| Compound | Symmetry | System | Method | Remark | Result |
|---|---|---|---|---|---|
| Sr2Pd2SiGe5 | Amm2 | - | GGA-PBEsol | - | average volume per atom 19.8 Å³/atom |
| BeZnTe2 | Pmc2_1 | - | HSE06 | - | calculated VBM–CBM gap 2.43 eV |
| TaV2Co5 | I4/mmm | (100) surface, 3.6 Å film | GGA-PBEsol | - | surface formation energy 2.98 J m-2 |
| RhNiSi2 | P4mm | platinum dopant on a nickel site, 1 out of 8 | optB88-vdW | - | density of states within about 0.4 eV of the Fermi energy 0.367 states/eV per atom |
| Ti4N3 | I4/mmm | (100) facet, 10.4 Å thick layer | r²SCAN | - | surface formation energy 1.64 J m-2 |
| TaWS3Se | P1 | bismuth dopant on a tantalum site (next to 6 S), 1 out of 4 | r2SCAN+D3(BJ) | - | cell parameter a 3.343 angstrom; b-axis lattice constant 5.852 angstrom; cell length c 12.82 angstrom; avg. dopant–NN distance (6 neighbors) 2.658 angstrom; volumetric strain based on volume per atom 4.596 % |
| La5PbSiO12 | C2 | - | r²SCAN | - | density of states within about 0.4 eV of the Fermi energy 0.593 states/eV per atom; Hill shear modulus 51.05 GPa; Young's modulus (Voigt–Reuss–Hill average) 135.6 GPa; ω_max(Γ) of the simulation cell 619.6 cm⁻¹; Poisson's ratio (Voigt–Reuss–Hill average) 0.328; longitudinal sound speed in the polycrystalline material 5.602 km s⁻¹ |
| LaCu2Zn4 | I4/mmm | (101) surface, 4.0 Å film | MACE-MPA-0 (machine-learned potential) | - | surface formation energy 1.01 J m-2 |
| Sc3Ru2Au | P4/mmm | neutral carbon interstitial, 24-atom cell, μ_i = μ_i(pure element) | r2SCAN+SOC | - | formation enthalpy 0.52 eV |
| Ba6Au3As2P | Immm | - | r²SCAN | - | elastic-constant Debye temperature T_D 189.2 K |
| WCoPt2 | I4/mmm | - | MACE-MPA-0 (machine-learned potential) | - | formation energy per atom -0.21 eV/atom |
| LaNiO3 | C2/c | (010) surface, 10.9 Å film | HSE06 | doubtful: it includes the strain energy of another functional's geometry | surface formation energy 1.06 J m-2 |
| ScPd4Au3 | I4/mmm | - | HISS | - | density of states within about 0.2 eV of the Fermi energy 0.237 states/eV per atom |
| Rh3Cu | I4/mmm | Ni substituting for Cu, 1 in 8 | HSE06 | - | substitution energy E_sub 0.32 eV |
| Sb2SeTe2 | C2/m | sheet, 1 layer | LDA | - | valence band maximum below the vacuum level 5.08 eV |
| CdSn3Zn2O6 | Pm | sulfur dopant on an oxygen site (site 3 of 6), 1 out of 12 | HSE06+D3(BJ) | - | calculated widest gap in the density of states around E_F 0.725 eV; calculated energy gap between occupied and unoccupied states 0.725 eV |